{"formula": "Ba₁₀CaLa", "sg": "I4/mmm", "xc": "HSE06", "remark": "doubtful: it relaxed to a cell whose proportions differ from the given one's by over 8%", "atomic volume [Å3/atom]": 62.5}